Calculated properties

When MgCp2 adsorbed on 4H-SiC(0001), with one OH on each top Si atom (undissociated, 1.02 molecules/nm²) is calculated with r2SCAN+rVV10 (remark: an idealized termination), the surface distortion energy is 0.02 eV, the molecular deformation energy on adsorption is 0.01 eV, the adsorbate-slab interaction energy, excluding deformation energies is -0.51 eV and the non-local van der Waals contribution to the adsorption energy is -0.38 eV.
When substitutional gallium (Ga_Al) near the interface in an amorphous Al₂O₃-on-InGaZn₄O₇ stack, both layers amorphous (within a-Al₂O₃, 0.9 Å beyond interface 1, first shell of 4 O) is calculated with TASK (remark: one site in one model; shallow levels aren't counted), the stable defect charge from VBM to CBM of amorphous InGaZn₄O₇ is 0.00 e.